PBEsol on HSE06 geometries run on h-BN (space group P63/mmc), C on B's site next to Mg on B's site, at the measured lattice, charge -1, spin 1/2, about C1 symmetry, nucleus: Mg with 4 N at 1.88 to 2.23 Å, part of the defect, 2.75 Å from the atom with the most spin (remark: this charge is never the stable one) finished: ²⁵Mg NQCC = 9.09 MHz, integrated spin magnetization in the atom's Voronoi volume = 0.024 electrons